Simulation summary

hydroxylated monoclinic HfO2(-111), with 2.3 terminal OH and 2.3 bridging OH per nm², C atom (in C6H18HfN3O3; bonded to 3 H and N; one of 5 alike) of the adsorbed product of the step O-Hf(NMe2)3* + O3 → O-Hf(NMe2)2(NMeCH2-OOOH)* (earlier: Hf(NMe2)4 binds at O-H and loses NMe2 as HNMe2), coverage 0.76 per nm² by PBEsol ΔSCF on r2SCAN+rVV10 geometries (remark: not checked against measurements; the product may have lower forms) → C 1s BE shift from C attached to 3 H and one N in TDMAHf vapor -0.81 eV
bare Ru(0001), C atom (in CO; bonded to O, and to 3 Ru of the surface) of reacted RuCpEt(CO)2 (split into C8H10ORu (on Ru) and CO (on Ru)), coverage 0.99 per nm² by PBEsol ΔSCF on r2SCAN+rVV10 geometries (remark: not checked against measurements; other products may be lower) → core-level C 1s binding-energy shift (relative to C bonded to O and Ru in gaseous RuCpEt(CO)2, after adding the adsorbate-free surface's work function) -2.40 eV
amorphous SiO₂ after drying, with 1.4 free OH/nm² and exposed, strained Si centers, C atom (bonded to 3 H and C; one of 3 alike) of intact adsorbed (2,4-dimethylpentadienyl)(ethylcyclopentadienyl)ruthenium, 0.69 nm⁻² coverage by PBEsol ΔSCF on r2SCAN+rVV10 geometries (remark: not checked against measurements; one small patch, and a learned potential made the glass; the surface is metastable, as it has a lower form) → core-level C 1s binding-energy shift (relative to C bonded to 3 H and C in gaseous Ru(EtCp)(dmpd), 1.51 Å from its heavy neighbour) 0.96 eV
bare amorphous InGaZnO4, C atom (bonded to H, 2 C and Hf; one of 5 alike) of intact adsorbed HfCp(NMe2)3, coverage 0.86 per nm² by HSE06 ΔSCF on r2SCAN+rVV10 geometries (remark: not checked against measurements; one small patch, and a learned potential made the glass) → C 1s core-level shift with respect to C bound to H, 2 C and Hf in gas-phase CpHf(NMe2)3 0.88 eV
bare AlN(10-10), C atom (in C3H9Si; bonded to 3 H and Si; one of 2 alike) of the adsorbed product of the step SiMe3(NMe2) → SiMe3* + NMe2*, coverage 1.08 per nm² by r2SCAN ΔSCF on r2SCAN+rVV10 geometries (remark: not checked against measurements; the product may have lower forms) → C 1s core-level shift relative to C bonded to 3 H and one Si in gas-phase SiMe3(NMe2) -1.01 eV, C 1s core-level shift in the initial-state approximation, referenced to C bonded to 3 H and Si in gaseous Me3SiNMe2 0.23 eV, core-hole screening contribution to the C 1s BE shift with respect to C bonded to 3 H and one Si in the free Me3SiNMe2 molecule -1.24 eV
bare W(110), C atom (in C4H9S; bonded to 2 H and 2 C; one of 2 alike) of reacted BuSH (split into C4H9S (on W) and H (on W)), coverage 0.88 per nm² by r2SCAN ΔSCF on r2SCAN+rVV10 geometries (remark: not checked against measurements; other products may be lower) → core-level C 1s binding-energy shift (relative to C bonded to 2 H and 2 C in gaseous BuSH, 1.52 and 1.53 Å from its heavy neighbours, after adding the adsorbate-free surface's work function) -0.97 eV, initial-state part of the C 1s shift (relative to C bonded to 2 H and 2 C in gaseous BuSH, 1.52 and 1.53 Å from its heavy neighbours, after adding the adsorbate-free surface's work function) 1.20 eV, final-state (screening) part of the C 1s shift (relative to C bonded to 2 H and 2 C in gaseous BuSH, 1.52 and 1.53 Å from its heavy neighbours, after adding the adsorbate-free surface's work function) -2.17 eV
clean Ir(111) surface, C atom (bonded to 3 H and Ga; C-Ga 1.95 Å; one of 2 alike) of intact adsorbed GaMe3, 0.98 nm⁻² coverage by RPBE ΔSCF on r2SCAN+rVV10 geometries (remark: not checked against measurements; at best metastable, as a reacted form is lower) → work-function-corrected C 1s BE shift (adsorbate-free surface Φ added) relative to C coordinated to 3 H and one Ga in trimethylgallium (TMG) vapor -0.64 eV
SiO2 on 4H-SiC(11-20), C atom (bonded to 1 F at 1.42 Å and 3 Si at 1.85 to 1.89 Å; bonded to the added F; 0.8 Å into the 4H-SiC from the interface) at a C dangling bond (backed by three Si) with added F (charge 0; 0.2 Å into the 4H-SiC from the interface) in a stack by r2SCAN ΔSCF on HSE06 geometries (remark: atoms' shifts narrowly missed their lab check; one small model of the interface) → ΔEB(C 1s) relative to the same atom in the defect-free system 1.80 eV
OH-terminated amorphous Al₂O₃ (7.2 OH nm⁻²), C atom (bonded to 3 H and N) of intact adsorbed MeNH2, 0.90 nm⁻² coverage by PBEsol ΔSCF on r2SCAN+rVV10 geometries (remark: not checked against measurements; one small patch, and a learned potential made the glass; the surface is metastable, as it has a lower form) → core-level C 1s binding-energy shift (relative to C bonded to 3 H and N in gaseous MeNH2) 0.08 eV
clean Mo(110) surface, C atom (in CH3; bonded to 3 H, and to 3 Mo of the surface) of reacted AlHMe2 (split into CH3Al (on Mo), H (on Mo) and CH3 (on Mo)), 0.89 nm⁻² coverage by r2SCAN ΔSCF on r2SCAN+rVV10 geometries (remark: not checked against measurements; other products may be lower) → core-level C 1s binding-energy shift (relative to C bonded to 3 H and Al in gaseous AlHMe2, after adding the adsorbate-free surface's work function) -0.83 eV, initial-state part of the C 1s shift (relative to C bonded to 3 H and Al in gaseous AlHMe2, after adding the adsorbate-free surface's work function) 2.41 eV, final-state (screening) part of the C 1s shift (relative to C bonded to 3 H and Al in gaseous AlHMe2, after adding the adsorbate-free surface's work function) -3.24 eV
clean Rh(111) surface, C atom (bonded to O and Co, and to Rh of the surface; one of 2 alike) of intact adsorbed CoCp(CO)2, 1.01 nm⁻² coverage by PBEsol ΔSCF on r2SCAN+rVV10 geometries (remark: not checked against measurements; at best metastable, as a reacted form is lower) → C 1s binding energy shift vs. C bound to O and Co in gaseous CpCo(CO)2 (adsorbate-free surface's work function added) -1.86 eV
Si-I, defect pair of a substitutional arsenic atom and the carbon interstitial (As_Si–Cᵢ), charge -1, atom: C with 2 Si at 1.81 to 1.82 Å and 1 As at 1.88 Å, part of the defect by PBEsol ΔSCF on r2SCAN geometries (remark: such values missed their lab check; one k-point can split like atoms by about 0.3 eV) → ΔEB(C 1s) relative to C_Si (q = 0) -2.32 eV